{"formula": "wurtzite-stannite copper cadmium germanium sulfide", "case": "-0.5% isotropic strain within the (010) plane", "xc": "r2SCAN meta-GGA", "calculated band gap [eV]": 0.85, "expt.": "unstrained Cu2CdGeS4 (orthorhombic, Pmn21): band gap 2.05 eV"}
{"formula": "Li6TaBiO8", "sg": "Fmm2", "case": "uniaxial [010] strain of -2%", "xc": "HSE06 hybrid DFT", "calculated band gap [eV]": 3.93}